Computed values

Formula	Space group	Case	experimental value	Functional	Remark	Result
ZrPt<sub>5</sub>As	P4/mmm, tetragonal	Ga dopant on an As site (Ga<sub>As</sub>), site fraction 1/4	-	PBEsol	-	density of states within about 0.4 eV of the Fermi level 0.356 states/eV per atom
CaMg<sub>4</sub>Pd<sub>2</sub>	P4<sub>2</sub>/mnm, tetragonal	Al dopant on a Mg site (Al<sub>Mg</sub>), site fraction 1/16	-	PBEsol	-	density of states within about 0.4 eV of the Fermi level 0.424 states/eV per atom
LaCoPdP<sub>2</sub>	Cmme, orthorhombic	Fe dopant on a Pd site (Fe<sub>Pd</sub>), site fraction 1/6	-	PBEsol	-	density of states within about 0.4 eV of the Fermi level 0.471 states/eV per atom; spin polarisation near the Fermi level -2.57 %; net spin moment of the cell 1.953 μB; largest spin moment on one atom 1.778 μB
CsKPb<sub>2</sub>Bi<sub>2</sub>	Cm, monoclinic	-	-	HSE06	-	density of states within about 0.4 eV of the Fermi level 0.061 states/eV per atom
TaMoTe4	Pmn21	-	-	MS-PBEl	-	density of states within about 0.4 eV of the Fermi level 0.402 states/eV per atom
Hf<sub>4</sub>C<sub>3</sub>Sb	P6<sub>3</sub>/mmc, hexagonal	-	-	PBEsol	doubtful	density of states within about 0.4 eV of the Fermi level 0.331 states/eV per atom
AgCu	P4mm, tetragonal	Au dopant on an Ag site (Au<sub>Ag</sub>) (site 2 of 5), site fraction 1/20	-	SOGGA	-	density of states within about 0.4 eV of the Fermi level 0.282 states/eV per atom
La3Pt2In3	P-62m	-	-	HISS	-	density of states within about 0.4 eV of the Fermi level 0.492 states/eV per atom
Sc<sub>2</sub>Pt<sub>10</sub>SiGe	I4/mmm, tetragonal	-	-	OFR2	-	density of states within about 0.4 eV of the Fermi level 0.374 states/eV per atom
YRuAl<sub>11</sub>	C2/m, monoclinic	-	-	HISS	-	density of states within about 0.4 eV of the Fermi level 0.326 states/eV per atom
PuTa2Rh9	P-3m1	-	-	PBEsol	-	density of states within about 0.4 eV of the Fermi level 1.189 states/eV per atom; spin polarisation near the Fermi level 44.60 %; largest spin moment on one atom 3.944 μB
Ag<sub>19</sub>AuSn<sub>8</sub>	P1, triclinic	-	-	r2SCAN-L	-	density of states within about 0.4 eV of the Fermi level 0.311 states/eV per atom
CoPdPt<sub>2</sub>Se<sub>6</sub>	R-3, rhombohedral	-	-	PBEsol	-	density of states within about 0.4 eV of the Fermi level 0.447 states/eV per atom; shear modulus (Hill average) 25.54 GPa; Young's modulus (Hill average) 68.06 GPa; elastic constant C11 147.2 GPa; elastic constant C12 68.04 GPa; elastic constant C13 45.58 GPa
Pd8CuSi2	Immm	-	-	r2SCAN	-	density of states within about 0.4 eV of the Fermi level 0.458 states/eV per atom
TaMoS<sub>3</sub>Te	Pm, monoclinic	neutral vacancy on the Ta sublattice (V<sub>Ta</sub>) (4-fold site), supercell of 24 atoms	-	rev-vdW-DF2	-	density of states within about 0.4 eV of the Fermi level 0.245 states/eV per atom
TiPt<sub>9</sub>Pd<sub>2</sub>	P4/mmm, tetragonal	-	-	BEEF-vdW	-	density of states within about 0.4 eV of the Fermi level 1.142 states/eV per atom
In<sub>5</sub>Sn<sub>3</sub>	P4/mmm, tetragonal	neutral vacancy on the In sublattice (V<sub>In</sub>) (site 3 of 3), supercell of 32 atoms	-	LDA (VWN)	doubtful	density of states within about 0.4 eV of the Fermi level 0.482 states/eV per atom
Hf<sub>6</sub>FeSe<sub>2</sub>	P31m, trigonal	Cl dopant on a Se site (Cl<sub>Se</sub>), site fraction 1/6	-	HSE06	-	density of states within about 0.4 eV of the Fermi level 0.489 states/eV per atom
L12 VPt<sub>3</sub>	-	-	VPt3 (phase not stated): ordered moment 1 μB (for V, 1.7 K, atomically ordered)	LDA	-	density of states within about 0.4 eV of the Fermi level 1.026 states/eV per atom; spin polarisation near the Fermi level 61.39 %; largest spin moment on one atom 1.325 μB; magnetocrystalline anisotropy (positive for an easy axis) 0.000 meV/atom; magnetocrystalline anisotropy per volume (positive for an easy axis) 0.000 MJ/m³; orbital moment of the most magnetic element 0.017 μB
Pt<sub>3</sub>Ni<sub>5</sub>	R3m, rhombohedral	Ag dopant on a Ni site (Ag<sub>Ni</sub>) (site 3 of 5), dopant: Ag, 20%	-	PBEsol	-	density of states within about 0.4 eV of the Fermi level 1.369 states/eV per atom; spin polarisation near the Fermi level -49.94 %; net spin moment of the cell 3.507 μB; largest spin moment on one atom 0.809 μB
Sr<sub>3</sub>Pd<sub>7</sub>Si<sub>2</sub>	C2/m, monoclinic	Bi dopant on a Si site (Bi<sub>Si</sub>), site fraction 1/6	-	r2SCAN	-	density of states within about 0.4 eV of the Fermi level 0.373 states/eV per atom
Pd4BiP	Cm	-	-	r2SCAN	-	density of states within about 0.4 eV of the Fermi level 0.361 states/eV per atom
MgCu2O4	Imma	neutral Cu vacancy (6-fold site), 28-atom cell	-	PBEsol	-	density of states within about 0.4 eV of the Fermi level 0.695 states/eV per atom; spin polarisation near the Fermi level -28.24 %; net spin moment of the cell 6.129 μB; largest spin moment on one atom 0.626 μB
Hf<sub>2</sub>TaIr	P4/mmm, tetragonal	Pt dopant on an Ir site (Pt<sub>Ir</sub>), site fraction 1/8	-	MS-B86bl	-	density of states within about 0.4 eV of the Fermi level 0.839 states/eV per atom
fcc palladium	-	Ca substitutional (Ca<sub>Pd</sub>), site fraction 1/27	-	HSE06	-	density of states within about 0.4 eV of the Fermi level 1.209 states/eV per atom
SrCa<sub>2</sub>YSe<sub>4</sub>	P2/m, monoclinic	neutral vacancy on the Y sublattice (V<sub>Y</sub>), supercell of 32 atoms	-	vdW-DF-cx	-	density of states within about 0.4 eV of the Fermi level 0.158 states/eV per atom
In<sub>2</sub>GaTe<sub>2</sub>Se	C2, monoclinic	-	-	r2SCAN	-	density of states within about 0.4 eV of the Fermi level 0.376 states/eV per atom
HfCo2NiSi5	P3m1	-	-	r2SCAN+rVV10	-	density of states within about 0.4 eV of the Fermi level 0.349 states/eV per atom
La12AgAl3	P4/mmm	-	-	mTASK	-	density of states within about 0.4 eV of the Fermi level 0.999 states/eV per atom
Sr<sub>2</sub>Au<sub>3</sub>AgGa<sub>4</sub>	P-4m2, tetragonal	neutral vacancy on the Sr sublattice (V<sub>Sr</sub>), supercell of 30 atoms	-	PBEsol	-	density of states within about 0.4 eV of the Fermi level 0.449 states/eV per atom
Sb<sub>2</sub>CuCS<sub>2</sub>	Cm, monoclinic	-	-	r2SCAN	-	density of states within about 0.4 eV of the Fermi level 0.368 states/eV per atom
Au2PdSn	I-4m2	-	-	PBEsol	-	density of states within about 0.4 eV of the Fermi level 0.449 states/eV per atom